When tetragonal magnesium (Mg) (space group #139) ((110) single crystal, transport along [1-11], fully diffuse surface scattering (p = 0)) is calculated with r2SCAN + a Boltzmann size-effect model (remark: not checked against measurements; in this method it relaxed into a higher symmetry; the lattice has imaginary phonons at 295 K in one or more functionals), the 295 K resistivity of a square nanowire, 5 nm × 5 nm cross-section is 19.0 μΩ cm, the 295 K resistivity of a square nanowire, 10 nm × 10 nm cross-section is 11.2 μΩ cm and the 295 K resistivity of a square nanowire, 20 nm × 20 nm cross-section is 7.18 μΩ cm.
We ran r2SCAN+rVV10//rev-vdW-DF2 on the reaction Mo(N(CH3)2)4(g) + 4 CH3OH(g) → Mo(s) + 4 HCN(g) + 4 CO(g) + 12 H2(g) + 4 CH3(g) (remark: this method missed its lab check, putting depositions too far uphill) and found that its ΔEel for the reaction is 20.65 eV, its Gibbs free energy change at 200 °C for gaseous reactants and products each at 1 bar is 4.70 eV, its Gibbs free energy change at 300 °C for gaseous reactants and products each at 1 bar is 2.10 eV and its Gibbs free energy change at 400 °C for gaseous reactants and products each at 1 bar is -0.54 eV.
We ran ωB97M-V/C-PCM//B3LYP-D4 with no outer waters and a literature proton hydration energy on the equilibrium in water between reactants [SbCl2(OH)2]⁻ + Cl⁻ + H⁺ and products [SbCl3(OH)]⁻ + H2O (remark: not checked against measurements, and ωB97M-V/SMD's mean absolute error on binding constants is 8.1 log units) and found that its log_10 K (25 °C) is 2.3.
We ran optB88-vdW on rev-vdW-DF2 geometries on an ordered monolayer of the thiol C12H26S (R-SH → RS* + H*, R = dodecyl, H* on a surface anion) on bare wurtzite ZnO(10-10) (4.47 × 10¹⁴ molecules/cm², 3 per cell) (remark: not checked against measurements) and found that its per-molecule reaction energy ΔEr (from the uncoated surface and gaseous reactant, ΔEr < 0 favorable) is -3.16 eV.
We ran r2SCAN meta-GGA on w-GaN:Sc with Sc at 25% of cation sites ((0001) film, biaxial strain ε = -3%, one quasi-random cation arrangement in a Ga36Sc12N48 cell) (remark: the same calculation in r2SCAN+rVV10 missed its lab check) and found that its in-plane optical dielectric constant (perpendicular to c) is 5.55 and its electronic contribution-only relative permittivity ε∞,33, 3 ∥ c is 5.82.
We ran r2SCAN+rVV10 on phenylphosphonic acid adsorbed on amorphous SiO2 with 4.1 OH/nm² (1.45 nm² surface unit cell) (remark: not checked against measurements; one patch of a glass that a learned potential made; the slab has a lower form) and found that its E_ads of the molecule (negative = bound) is -1.68 eV.
When one H2O molecule in hydrogenated silicon-rich silicon nitride (SRN, a-SiN:H, H atomic fraction 13%) represented by Si52N56H16 (site of lowest insertion energy in one supercell, nearest atom of the unperturbed glass 2.38 Å from its center, tightest contact H–N 2.06 Å) is calculated with PBE0-D3(BJ) on r2SCAN+rVV10 geometries (remark: not checked against measurements; the glass is a bond-switching model; for the intact gas, which may also react with the glass), the ΔE_sol (free gas → dissolved state, negative if exothermic) is -0.47 eV.
When P adlayer on CsCl-type RuSi (110) with a mixed Ru–Si termination (0.97 nm² surface supercell) is calculated with rev-vdW-DF2, the work function for an areal density of 8.2 adsorbates per nm² is 5.25 eV, the average Bader charge per adsorbate at a coverage of 8.2 nm⁻² is -0.39 e, the work function for an areal density of 10.3 adsorbates per nm² is 5.18 eV, the average Bader charge per adsorbate at a coverage of 10.3 nm⁻² is -0.39 e, the work function for an areal density of 14.4 adsorbates per nm² is 4.81 eV and the average Bader charge per adsorbate at a coverage of 14.4 nm⁻² is -0.18 e.
We ran DD-PBE0 on HSE06 geometries on the C_Si-V_Si complex in silicon (Si) (charge +1, spin 1/2, about C3v symmetry, nucleus: Si with 1 C at 1.91 Å and 3 Si at 2.38 to 2.41 Å, 1.91 Å from the atom with the most spin, mean of 3 alike) (remark: sensitive to the k-mesh) and found that its local spin population from Voronoi analysis is 0.009 electrons.
When the gas-phase ligand-exchange reaction Al(CH3)2Cl + Al(C2H5)3 → Al(C2H5)(CH3)Cl + Al(C2H5)2(CH3) is calculated with PW6B95-D3(BJ)//ωB97X-D3(BJ) (remark: not checked against measurements), the enthalpy of reaction at 298 K is -1.2 kJ/mol.
We ran ωB97M-V/SMD//B3LYP-D4 on the aqueous cleavage of the Si-O bond of Si(OH)2F-OSi(OH)3 (a cluster model of SiO2) by NH2O⁻ (3 further explicit waters, etchant at 1 mol/L, associative path) (remark: this method missed its lab check) and found that its largest free energy barrier at 25 °C measured from the reactants or any preceding minimum is 55.3 kJ/mol and its log10(k_Eyring/s⁻¹) per bond at 25 °C with 1 mol/L etchant is 3.1.
We ran harmonic transition-state theory on optB88-vdW//rev-vdW-DF2 on the reaction CCCCC* → CCCC* + C* on Al/Co-terminated CoAl(110) (remark: the same calculation in rev-vdW-DF2 missed its lab check on barriers) and found that its log10 k_fwd (s⁻¹) at 200 °C is -2.4, its log10 k_fwd (s⁻¹) at 300 °C is 0.3, its log10 k_fwd (s⁻¹) at 400 °C is 2.2 and its log10 of the reverse rate coefficient in s⁻¹ per surface site at 300 °C, for unit coverages of the reacting species is -0.5.
When SiH2(NEt2)2 adsorbed on fluorinated monoclinic ZrO2(-111), with 18.0 F per nm² (non-dissociative adsorption, θ = 0.75 nm⁻²) is calculated with ωB97M-V//r2SCAN+rVV10 (remark: not checked against measurements; the surface is metastable, as it has a lower form; a bond of the surface opens), the ΔE_ads (negative means binding) is -1.12 eV.
We ran r2SCAN+rVV10 on the reaction In* + 3 F* + 3 SiCl4(g) → In vacancy + InCl3(g) + 3 SiFCl3(g) at a top In atom (originally bonded to 3 O and 3 F) on fluorinated (111)-oriented slab of bixbyite In2O3 with 3.4 × 10¹⁴ fluorine atoms per cm² (surface unit cell of 1.78 nm²) (remark: this method missed its lab check on which materials etch) and found that its net reaction energy per atom removed is 3.17 eV.
When an O atom (bonded to 1 In and 3 Zn; 3.84 Å from the defect) at interstitial H (charge -1; as a hydroxyl; nearest metals Zn at 2.2 Å, Zn at 2.4 Å, Zn at 2.4 Å, Zn at 2.4 Å and Zn at 2.4 Å) in a-InZnO (In:Zn = 1:3) is calculated with HSE06 on r2SCAN geometries (remark: such values missed their lab check; a learned potential made the glass; it may ionize in a larger cell; metals trap two of the electrons, and in HSE06 such forms are almost never as stable as charge +1), the ¹⁷O C_Q is -2.04 MHz.
When gaseous Ru(CO)4(N2) (name: tetracarbonyl(dinitrogen)ruthenium) is calculated with ωB97M-V//ωB97X-D3(BJ) (remark: not checked against measurements), the vertical ionization potential is 8.22 eV, the EA_ad (anion is a loosely bound fragment complex) is 1.49 eV and the VDE (anion optimizes to a loose complex of fragments) is 2.74 eV.
We ran r2SCAN-D4//ωB97X-D3(BJ) on the gas-phase ion-pair formation e⁻ + AlF(OH) → AlF⁺ + OH⁻ + e⁻ (remark: not checked against measurements) and found that its thermodynamic threshold energy at 0 K is 11.31 eV.
We ran r2SCAN + T-matrix and Boltzmann transport on the I_P defect in indium phosphide (InP) (defect charge +2, concentration 1e20 cm⁻³, carrier-phonon scattering not included) (remark: this method missed its lab check on dopants that give free carriers; the defect's scattering is probably a little low) and found that its loss of lattice thermal conductivity (LTC) at 300 K is 71 % and its added lattice thermal resistivity Δ(1/κL) at 300 K is 38 m K/kW.
When a Zn atom (bonded to 5 O at 1.98 to 2.25 Å) in amorphous phase of InGaZnO4 (3 K/ps quench) (melt-quench model no. 7, without defects) is calculated with r2SCAN meta-GGA (remark: such values missed their lab check; a learned potential made the glass), the ⁶⁷Zn quadrupolar coupling constant C_Q is 14.2 MHz and the electric-field-gradient (EFG) asymmetry η is 0.43.
When the reaction S(g) → S(surface) on initially bare RuAl(110), after adsorbing 1.0 S per nm² (1.00 nm² cell) is calculated with r2SCAN+rVV10 (remark: this method missed its lab check; r2SCAN+rVV10's magnetism here may be an artefact), the avg. reaction energy, zero to current coverage is -5.47 eV.
When the CH2CHCCH* → CH2CHCC* + H* step on the Si-terminated PtSi(011) slab (axes b < a < c) is calculated with harmonic transition-state theory on RPBE//rev-vdW-DF2, the log10 k_fwd (s⁻¹) at 200 °C is -8.5, the log10 k_fwd (s⁻¹) at 300 °C is -4.7, the log10 k_fwd (s⁻¹) at 400 °C is -2.0 and the base-10 logarithm of the reactive sticking coefficient at 300 °C is -5.4.
When Cu-site Pd at the (111) ISF in cubic copper (Cu) (space group #225) is calculated with r2SCAN meta-GGA (remark: not checked against measurements), the E_seg at the site nearest the fault plane, negative for binding is 0.004 eV and the segregation energy at the lowest-energy site near the fault (negative = bound) is -0.005 eV.
We ran r2SCAN meta-GGA on the P_Hf defect in m-hafnium oxide (overall spin moment 1 μB when the defect charge is 0, 0 μB when it is -1) (remark: one charge is never the lowest (negative U)) and found that its ΔQ (0/-1) is 2.10 amu^½ Å and its maximum atomic displacement between charge states 0 and -1 is 0.13 Å.
We ran r2SCAN+rVV10 on the etch step (*N)2SiF2 + HF(g) + H2O(g) → (*N)SiF3 + *NH + H2O(g) (HF breaking the Si-N back bond, with H2O as the proton's relay; once the site has reacted with 1 HF) on amorphous Si3N4 with 4.3 NH2 and 4.3 NH per nm² (at the Si that starts bonded to F at 1.59, F at 1.61, N at 1.73 and N at 1.75 Å, whose 1.73 Å bond breaks, 1.16 nm² cell) (remark: its edge-sharing tetrahedra may be unusually reactive; one patch of a glass that a learned potential made; one site of one small amorphous model; the surface is metastable, as it has a lower form) and found that its length of the newly formed Si–F bond in the product is 1.58 Å and its length of the newly formed N–H bond in the product is 1.02 Å.